K on the Mo site (K_Mo) in 3R-MoS₂ [R3m] was studied in DD-RSH-CAM, where its closest potassium–sulfur distance, charge state -3 equals 2.68 Å and its displacement of K from the lattice site in charge state -3 equals 0.03 Å.

Within DD-RSH-CAM, K on Cd's site in wurtzite CdS [P63mc] is found to have a closest potassium–sulfur distance, charge state +2 of 2.88 Å, a displacement of K from the lattice site in charge state +2 of 1.87 Å, a closest potassium–sulfur distance, charge state +1 of 2.85 Å, a displacement of K from the lattice site in charge state +1 of 1.92 Å, a closest potassium–sulfur distance, charge state -1 of 2.86 Å and a displacement of K from the lattice site in charge state -1 of 0.21 Å.

Within r²SCAN+rVV10, K in an interstitial position (Kᵢ) in ordered GeSe₀.₂₅S₀.₇₅ [P1̄] (ordered phase of the alloy) (remark: the guest may have taken a host atom's site; this charge state isn't settled) is found to have a closest potassium–sulfur distance, charge state +1 of 2.96 Å, a closest potassium–sulfur distance, charge state 0 of 3.00 Å and a closest potassium–sulfur distance, charge state -1 of 3.01 Å.